DFT-PBEsol predicts that CaBi2F8 in I4/mmm has a cell volume per atom of 15.6 Å³ per atom.
DFT-r2SCAN gives MgNiO3 in R-3 a cell volume per atom of 9.3 Å³ per atom.